With r2SCAN, we obtain for Zr2TaMoC4 in C2/m a DOS within ~0.2 eV of EF of 0.339 states/eV per atom.
Calculations on Hf2O8VZr in Cmmm ((001) in-plane biaxial strain of -3.6%) with vdW-DF yield a net magnetization of 0.08 Bohr magnetons per atom.
With PBE, we obtain for FeO6Pb2Tl2 in I4/mmm an enthalpy of formation of -0.83 eV/atom.
Calculations on BiSbSe3 in Immm with PBE yield an enthalpy of formation of -0.08 eV/atom.
With MACE-MPA-0 (machine-learned potential), we obtain for H4TiZr in C2/m (remark: doubtful; without LO-TO splitting) a highest phonon wavenumber at q = 0 (without LO–TO splitting) of 1259 cm^-1.
With PBE, we obtain for AgAs2NiSr in I-4m2 a lowest zone-centre optic mode frequency (negative when imaginary) of 33.74 cm^-1.
With LDA, we obtain for GeO3Zn2 in P63mc a hole effective mass (harmonic mean over directions) of 2.757 m_e.
Calculations on O2Zr in Pca21 (uniaxial [010] strain of +3%) with rigid-ion Morse (force field) yield an E(ε) − E(0) of 12.95 meV atom⁻¹ and a uniaxial stress (tension positive) of 12.23 GPa.